Compound & Symmetry & Functional & Formation energy [eV atom⁻¹] \\
\hline
Zr4Nb3VC4N4 & P4mm & r²SCAN & -1.3 \\
Ca3Fe7Si6O24 & C2 & r2SCAN+U & -2.6 \\